Simulation summary

Task: estimate the r2SCAN+U result for ZrYb2S4 [Cmmm].
Answer: energy of the trivalent state above the divalent one 0.66 eV per ion and shrinkage in volume from the divalent to the trivalent state 11.4 %

Task: estimate the r2SCAN+U result for PtYb2S4 [Cmmm].
Answer: energy of the trivalent state above the divalent one -0.16 eV per ion and shrinkage in volume from the divalent to the trivalent state 10.4 %

Q: What does r2SCAN+U give for Eu4CaN3 [C2/m]?
A: The energy of the trivalent state above the divalent one is 0.17 eV per ion and the shrinkage in volume from the divalent to the trivalent state is 8.6 %.

Task: estimate the r2SCAN+U result for EuCa3N2H2 [C2/m].
Answer: energy of the trivalent state above the divalent one 0.51 eV per ion and shrinkage in volume from the divalent to the trivalent state 4.4 %

Q: What does r2SCAN+U give for Eu2PH2 [P-3m1]?
A: The energy of the trivalent state above the divalent one is -0.09 eV per ion and the shrinkage in volume from the divalent to the trivalent state is 15.0 %.

Task: estimate the r2SCAN+U result for Eu2PdTl [P4/mmm].
Answer: energy of the trivalent state above the divalent one 0.85 eV per ion and shrinkage in volume from the divalent to the trivalent state 9.6 %

Task: estimate the r2SCAN+U result for NiYb [Pnma].
Answer: energy of the trivalent state above the divalent one -0.08 eV per ion and shrinkage in volume from the divalent to the trivalent state 10.5 %

Task: estimate the r2SCAN+U result for WEu2O2N2 [I4/mmm].
Answer: energy of the trivalent state above the divalent one 0.57 eV per ion and shrinkage in volume from the divalent to the trivalent state 4.2 %

Task: estimate the r2SCAN+U result for CuIrEu [Imma].
Answer: energy of the trivalent state above the divalent one 0.29 eV per ion and shrinkage in volume from the divalent to the trivalent state 3.7 %

Task: estimate the r2SCAN+U result for RhRuEu2Si2 [P-4m2].
Answer: energy of the trivalent state above the divalent one 0.52 eV per ion and shrinkage in volume from the divalent to the trivalent state 9.0 %

Task: estimate the r2SCAN+U result for Al2Ga2Sm [I4/mmm].
Answer: energy of the trivalent state above the divalent one -0.19 eV per ion and shrinkage in volume from the divalent to the trivalent state 5.3 %

Q: What does r2SCAN+U give for YbPbS2 [R-3m]?
A: The energy of the trivalent state above the divalent one is 0.76 eV per ion and the shrinkage in volume from the divalent to the trivalent state is -0.6 %.

Task: estimate the r2SCAN+U result for Eu2PF2 [P-3m1].
Answer: energy of the trivalent state above the divalent one 0.44 eV per ion and shrinkage in volume from the divalent to the trivalent state 10.8 %

Task: estimate the r2SCAN+U result for Pt2Eu2SiP [P-6m2].
Answer: energy of the trivalent state above the divalent one 0.35 eV per ion and shrinkage in volume from the divalent to the trivalent state 8.4 %